Compound	Case	Theory	Remark	Favored defect charge state with the Fermi level at EV of β-Ga2O3 [e]	Stable charge state q for EF at conduction-band minimum of β-Ga2O3 [e]
N on O's site with added H near the interface of amorphous SiO2 on β-Ga2O3(-201)	β-Ga2O3, d = 3.1 Å from interface 1	r²SCAN	one site in one model; shallow levels aren't counted; the passivant doesn't stay bonded at the defect	2	0.00
an O vacancy with added N near the interface of amorphous Al2O3 on β-Ga2O3(-201)	1.1 Å into the β-Ga2O3 from interface 1	HSE06	one site in one model; shallow levels aren't counted	1	-1